Calculated properties

Calculations on an R-type WSi2N4 bilayer with AbBcBbA BcCaCcB stacking (P_⊥ = 1 GPa, sites bottom → top, anions uppercase) with rev-vdW-DF2 (remark: not checked against measurements) yield a VBM energy with the top-side vacuum level set to zero of -5.147 eV and a conduction band edge E_c relative to the vacuum level on the upper side of -3.267 eV.
With rev-vdW-DF2, we obtain for a bilayer of α-In2Se3-type Al2Te3 (fourfold side down) on α-In2Se3-type Al2Te3 (fourfold side up) in AcBbA CbBaC stacking (sites lettered from the bottom, anions in capitals) (remark: not checked against measurements) a VBM energy with the top-side vacuum level set to zero of -5.700 eV and a conduction band edge E_c relative to the vacuum level on the upper side of -4.945 eV.
With DFT (LDA), we obtain for a bilayer of PtSSe (S-Pt-Se from the bottom) on PtSSe (Se-Pt-S from the bottom) in AcB CbA stacking (anion positions in capital letters, lowest atomic plane first) (remark: not checked against measurements) a VBM energy with the top-side vacuum level set to zero of -5.212 eV and a conduction band edge E_c relative to the vacuum level on the upper side of -4.507 eV.
With optB86b-vdW, we obtain for an anti-aligned CdCl2-on-GaSe bilayer in the AbbA BaC registry (atomic planes listed from the bottom, A/B/C for anions, layers strained to share one in-plane unit cell) (remark: not checked against measurements) a VBM energy with the top-side vacuum level set to zero of -5.910 eV and a conduction band edge E_c relative to the vacuum level on the upper side of -4.259 eV.
With r²SCAN+rVV10, we obtain for the NbOI2-type NbOCl2 monolayer (biaxial strain ε = -1%, relaxation started from a polar configuration) (remark: not checked against measurements) a VBM energy at S with the top-side vacuum level set to zero of -6.314 eV and a conduction band minimum at Y relative to the top vacuum level of -5.275 eV.
With r²SCAN+rVV10, we obtain for a bilayer of H-WSTe (Te-W-S from the bottom) on H-WSTe (S-W-Te from the bottom) in AbA CbC stacking (anion positions in capital letters, lowest atomic plane first) (remark: not checked against measurements) a valence band maximum at the Γ point with respect to the top-surface vacuum level of -5.879 eV, a layer 1 character of the valence-band maximum (bottom layer = 1) of 50 %, a layer 2 character of the valence-band maximum (bottom layer = 1) of 50 %, a CB edge position (0.59 of the way from the zone centre to K) vs. top vacuum level of -4.642 eV, a wavefunction weight on layer 1 from the bottom at the conduction band edge E_c of 50 % and a wavefunction weight on layer 2 from the bottom at the conduction band edge E_c of 50 %.
Calculations on a parallel bilayer of Bi2Se3 in AbCaB AbCaB stacking (anion positions in capital letters, lowest atomic plane first) with DFT (LDA) (remark: not checked against measurements) yield a VBM energy with the top-side vacuum level set to zero of -5.751 eV and a conduction band edge E_c relative to the vacuum level on the upper side of -5.288 eV.
With DFT (LDA), we obtain for a bilayer of BiTeBr (Br-Bi-Te from the bottom) on BiTeBr (Te-Bi-Br from the bottom) in AbC AbC stacking (sites lettered from the bottom, anions in capitals) (remark: not checked against measurements) a VBM energy with the top-side vacuum level set to zero of -5.830 eV and a conduction band edge E_c relative to the vacuum level on the upper side of -4.369 eV.
Calculations on a bilayer of ZrSSe (Se-Zr-S from the bottom) on HfSe2 in AbC AcB stacking (atomic planes listed from the bottom, A/B/C for anions, layers strained to share one in-plane unit cell) with r²SCAN+rVV10 (remark: not checked against measurements) yield a valence band maximum at the Γ point with respect to the top-surface vacuum level of -5.781 eV, a layer 1 character of the valence-band maximum (bottom layer = 1) of 99 %, a layer 2 character of the valence-band maximum (bottom layer = 1) of 1 %, a CBM energy at the M point referenced to the top-surface vacuum level of -5.125 eV, a wavefunction weight on layer 1 from the bottom at the conduction band edge E_c of 0.00 % and a wavefunction weight on layer 2 from the bottom at the conduction band edge E_c of 100 %.
Calculations on top-layer HfSSe (Se-Hf-S from the bottom) over bottom-layer GaSe, AbbA BcA stacking (atomic planes listed from the bottom, A/B/C for anions, layers strained to share one in-plane unit cell) with optB86b-vdW (remark: not checked against measurements) yield a VBM energy with the top-side vacuum level set to zero of -5.897 eV and a conduction band edge E_c relative to the vacuum level on the upper side of -5.110 eV.
Calculations on a bilayer of GaSe-type GaInS2 (S-Ga-In-S from the bottom) on HfSe2 in AbC BaaB stacking (atomic planes listed from the bottom, A/B/C for anions, layers strained to share one in-plane unit cell) with DFT (LDA) (remark: not checked against measurements) yield a VBM energy with the top-side vacuum level set to zero of -5.992 eV and a conduction band edge E_c relative to the vacuum level on the upper side of -5.747 eV.
Calculations on an SnS-type monolayer of Pb2STe (Pb and S above, Pb and Te below) (after relaxation of an initially polar structure) with DFT (LDA) (remark: not checked against measurements) yield a VBM energy with the top-side vacuum level set to zero of -4.331 eV and a conduction band edge E_c relative to the vacuum level on the upper side of -3.465 eV.
With DFT (PBEsol), we obtain for AlInS3 monolayer, α-In2Se3 structure, sulfur-aluminum-sulfur-indium-sulfur from the bottom (relaxed from a polar starting structure with the fourfold-coordinated metal at the bottom and the sixfold-coordinated one on top) (remark: not checked against measurements; another form is lower than the polar one) a VBM energy with the top-side vacuum level set to zero of -6.829 eV and a conduction band edge E_c relative to the vacuum level on the upper side of -5.240 eV.
With DFT (LDA), we obtain for an α-In2Se3-type monolayer of GaInSSe2 (Se-Ga-S-In-Se from the bottom) (relaxed from a polar start, fourfold metal below and sixfold above) (remark: not checked against measurements) a VBM energy with the top-side vacuum level set to zero of -6.255 eV and a conduction band edge E_c relative to the vacuum level on the upper side of -5.827 eV.
Calculations on a bilayer of GaSe-type Ga2SSe (S-Ga-Ga-Se from the bottom) on SnS2 in AbC BaaB stacking (sites lettered from the bottom, anions in capitals, strained to a common lattice) with r²SCAN+rVV10 (remark: not checked against measurements) yield a valence band edge E_v relative to the upper vacuum level (at fractional position 0.24 along the line from Γ to K) of -6.088 eV, a layer 1 character of the valence-band maximum (bottom layer = 1) of 7 %, a layer 2 character of the valence-band maximum (bottom layer = 1) of 93 %, a CBM energy at the M point referenced to the top-surface vacuum level of -4.988 eV, a wavefunction weight on layer 1 from the bottom at the conduction band edge E_c of 99 % and a wavefunction weight on layer 2 from the bottom at the conduction band edge E_c of 1 %.
Calculations on a 6-layer stack of BN in Ab Ca Bc Ca Ab Bc stacking (anion positions in capital letters, lowest atomic plane first) with rev-vdW-DF2 with spin-orbit coupling (remark: not checked against measurements) yield a VBM energy at K with the top-side vacuum level set to zero of -5.672 eV, a layer 1 character of the valence-band maximum (bottom layer = 1) of 0.00 %, a layer 2 character of the valence-band maximum (bottom layer = 1) of 0.00 %, a layer 3 character of the valence-band maximum (bottom layer = 1) of 100 %, a layer 4 character of the valence-band maximum (bottom layer = 1) of 0.00 % and a layer 5 character of the valence-band maximum (bottom layer = 1) of 0.00 %.
With rev-vdW-DF2 with spin-orbit coupling, we obtain for the MgCl2 (top)/PtS2 (bottom) bilayer with antiparallel alignment and AbC AcB stacking (atomic planes listed from the bottom, A/B/C for anions, layers strained to share one in-plane unit cell) (remark: not checked against measurements) a valence band edge E_v relative to the upper vacuum level (at fractional position 0.33 along the line from Γ to K) of -6.252 eV, a layer 1 character of the valence-band maximum (bottom layer = 1) of 96 %, a layer 2 character of the valence-band maximum (bottom layer = 1) of 4 %, a conduction band edge position E_c relative to the upper vacuum level, at 0.46 of the way from the zone center to M of -4.605 eV, a wavefunction weight on layer 1 from the bottom at the conduction band edge E_c of 99 % and a wavefunction weight on layer 2 from the bottom at the conduction band edge E_c of 1 %.
Calculations on single-layer PtS2 stacked on polar single-layer Ga2Te3 with the α-In2Se3 structure (√3×√3 polar layer rotated 30° and strained to the 2×2 PtS2 lattice, with its polarization and tetrahedrally coordinated side toward the overlayer) with rev-vdW-DF2 (remark: not checked against measurements; rough, as the gap is nearly or fully closed) yield a VBM energy with the top-side vacuum level set to zero of -4.861 eV and a conduction band edge E_c relative to the vacuum level on the upper side of -4.847 eV.
With PBEsol with spin-orbit coupling, we obtain for a CuInP2S6-type monolayer of CuSbP2Se6 (relaxed from a polar start, dipole up) (remark: not checked against measurements; another form is lower than the polar one) a valence-band maximum (VBM) aligned to the vacuum above the slab (at a fraction 0.53 of the Γ→M line) of -5.174 eV and an E_C(Γ) − E_vac,top of -4.168 eV.
With DFT (LDA), we obtain for the NbOI2-type HfOBr2 monolayer (after relaxation of an initially polar structure) (remark: not checked against measurements; it has no polar well) a VBM energy with the top-side vacuum level set to zero of -6.754 eV and a conduction band edge E_c relative to the vacuum level on the upper side of -4.768 eV.
Calculations on an SnS-type monolayer of Ge2STe (Ge and S above, Ge and Te below) (after relaxation of an initially polar structure) with PBEsol with spin-orbit coupling (remark: not checked against measurements; another form is lower than the polar one) yield an E_VBM − E_vac,above at k = 0.79·ΓX of -4.278 eV and a conduction band minimum relative to the vacuum above (at 0.15 of the way from X to S) of -3.609 eV.
With HSE06 on r²SCAN+rVV10 geometries, we obtain for 5-layer MoSe2 in AbA CaC BcB CaC AbA stacking (anion positions in capital letters, lowest atomic plane first) (remark: not checked against measurements) a valence band maximum at the Γ point with respect to the top-surface vacuum level of -5.480 eV, a layer 1 character of the valence-band maximum (bottom layer = 1) of 8 %, a layer 2 character of the valence-band maximum (bottom layer = 1) of 27 %, a layer 3 character of the valence-band maximum (bottom layer = 1) of 31 %, a layer 4 character of the valence-band maximum (bottom layer = 1) of 27 % and a layer 5 character of the valence-band maximum (bottom layer = 1) of 8 %.
With DFT (r2SCAN), we obtain for the NbOI2-type TaOF2 monolayer (after relaxation of an initially polar structure) (remark: not checked against measurements; it has no polar well) a VBM energy with the top-side vacuum level set to zero of -5.952 eV and a conduction band edge E_c relative to the vacuum level on the upper side of -5.301 eV.
With HSE06 on r²SCAN+rVV10 geometries, we obtain for a PtSSe (S-Pt-Se from the bottom) on PtSe2 bilayer with the PtSe2 layer on AbC and the PtSSe layer on BcA sites (atomic planes listed from the bottom, A/B/C for anions, layers strained to share one in-plane unit cell) (remark: not checked against measurements) a valence band edge E_v relative to the upper vacuum level (at fractional position 0.24 along the line from Γ to K) of -5.327 eV, a layer 1 character of the valence-band maximum (bottom layer = 1) of 67 %, a layer 2 character of the valence-band maximum (bottom layer = 1) of 33 %, a conduction band edge position E_c relative to the upper vacuum level, at 0.48 of the way from the zone center to M of -4.001 eV, a wavefunction weight on layer 1 from the bottom at the conduction band edge E_c of 17 % and a wavefunction weight on layer 2 from the bottom at the conduction band edge E_c of 83 %.